DFT results

Compound  Space group  System  Functional  Remark  Result
BaTi2As2O  P4/mmm  (001) surface, another cut  LDA  -  surface energy σ 1.1 J m-2
Na3AuSe2  R-3c  -  r2SCAN+rVV10  -  formation enthalpy -1.0 eV per atom
BaLaGaO4  P212121  -  r2SCAN  -  net magnetization 0.0 Bohr magnetons per atom
KGd(CO3)2  No. 26  -  r2SCAN  the magnetic order is undecided  largest atom-resolved magnetic moment 6.87 μ_B; volume magnetization μ0M 0.65 T; lowest energy among non-FM spin configurations, referenced to FM 0.0 meV per magnetic atom